DFT results

## Mo2 Ta1 W1 (space group P4/mmm), (110) slab, d_slab = 9.0 Å
r²SCAN+SOC results
WF: 4.68 eV

## NiAu2Sn4 (space group C2/m), (001) surface, 11.5 Å film
DFT-r2SCAN results
WF: 4.57 eV

## Co3PdNi2 (space group P-6m2), (11-20) surface, 5.1 Å film
vdW-DF2 results
WF: 4.91 eV

## BaLaAu4 (space group I-4m2), (100) surface, 6.3 Å film
HISS results
WF: 3.31 eV

## Cu1 Hf1 Ti1 (space group P4/nmm), (110) slab, d_slab = 4.3 Å
DFT-HSE06 results
WF: 4.13 eV

## C3 Nb2 Ti1 (space group C2/m), (010) slab, d_slab = 14.0 Å
SCAN+rVV10 results
WF: 3.81 eV

## Bi4Sb2SeTe8, neutral Bi vacancy (next to 2 Se and 4 Te) in a sheet, 30-atom cell
DFT-HSE06 results
remark: doubtful: the cell, or its vacuum, may be too small for this result
WF: 5.55 eV

## Ta4N5, (100) film, about 14 Å thick
DFT (LDA) results
WF: 3.13 eV

## Au2 Ga1 Zr1 (space group Fm-3m), (110) slab, d_slab = 4.6 Å
r²SCAN+rVV10+SOC results
WF: 4.42 eV

## Al1 Fe1 (space group Imma), (110) slab, d_slab = 9.6 Å
DFT-PBEsol results
WF: 4.36 eV

## La1 Sb6 Y5 (space group C2/m), (010) slab, d_slab = 6.5 Å
r²SCAN+rVV10 results
WF: 4.03 eV

## S4 Te2 V1 Zr2, freestanding sheet
DFT-PBEsol results
remark: doubtful
WF: 5.32 eV

## Al1 Ca2 Sr1, (110) surface slab, about 8 Å thick, orientation given in the ordered crystal's axes, with lanthanum in place of the outermost calcium
DFT-r2SCAN results
WF: 2.95 eV

## tetragonal SrNbO3, (100) slab, d_slab = 8.5 Å
DFT-PBEsol results
WF: 2.83 eV

## As1 N1 Zr2, (110) surface slab, ≈8-Å-thick layer, film plane {100} in the underlying cubic frame, outermost As exchanged for P
DFT-PBEsol results
WF: 3.39 eV

## As1 Sc1 Y1 (space group P4/nmm), (101) slab, d_slab = 3.6 Å
DFT-HSE06 results
WF: 3.46 eV

## Cr3 V5, (110) surface slab, thickness ≈ 8 Å
MS1 results
WF: 4.75 eV

## ordered SnS0.2Se0.8 (space group C2/m), (100) slab, d_slab = 18.1 Å
MS2 results
remark: doubtful: the cells may differ in a second way, such as a distortion that only some of them made, so their differences needn't come from the stated change
WF: 4.40 eV

## Mo8 Ta1 W2 (space group C2/m), (110) slab, d_slab = 4.1 Å
DFT-PBEsol results
WF: 4.22 eV

## Sn2 Ta1 Ti3 (space group P-3m1), (10-10) slab, d_slab = 4.0 Å
DFT-HSE06 results
WF: 4.50 eV

## Te1 Zn1 (space group Pmmn), (001) slab, d_slab = 8.6 Å
DFT-r2SCAN results
WF: 5.06 eV
experiment: Te1 Zn1 (cubic, F-43m): work function 5.43 eV (300 K)

## P1 Pd1 Ti1, (001) surface slab, about 11 Å thick, orientation given in the ordered crystal's axes, with hafnium in place of the outermost titanium
DFT-PBEsol results
WF: 3.81 eV

## As2 Hf6 V1 (space group P-62m), (10-10) slab, d_slab = 6.4 Å
HISS results
WF: 3.63 eV

## Mo2CrRuN4 (space group P3m1), (11-20) surface, 5.6 Å film
DFT (LDA) results
WF: 4.54 eV

## BaAuGe (space group P-6m2), (11-20) surface, 6.7 Å film
r²SCAN+SOC results
WF: 3.10 eV

## TiMoGe4 (space group F222), (110) surface, 6.4 Å film
DFT-PBEsol results
WF: 4.40 eV

## Cr1 Mo3 Nb4 (space group P4/mmm), (110) slab, d_slab = 4.5 Å
DFT-r2SCAN results
remark: doubtful
WF: 4.41 eV

## In1 La1 O1 (space group P4/nmm), (100) slab, d_slab = 4.0 Å
HISS+SOC results
remark: doubtful
WF: 2.80 eV

## Ca3 Ga1 Mg2 (space group Cmmm), (010) slab, d_slab = 16.1 Å
DFT-PBEsol results
WF: 3.00 eV

## Cr3 V1 W2 (space group P4/mmm), (110) slab, d_slab = 4.2 Å
DFT-HSE06 results
WF: 4.73 eV

## Y4Al2O (space group I4/mmm), (100) surface, 11.4 Å film
DFT (LDA) results
WF: 3.19 eV

## TaNb2Si6 (space group C222), (001) surface, 13.1 Å film
DFT-PBEsol results
WF: 4.13 eV